DFT results

According to r²SCAN, HfWSe4 (P2/m) (+2.25% biaxial strain in the (001) plane) has a DOS within ~0.2 eV of EF of 0.587 states/eV per atom.

According to RPA@r2SCAN, V6MoFe (Pm-3) has a relative energy E_rel (reference: P4/mmm structure) of 66.60 meV atom⁻¹.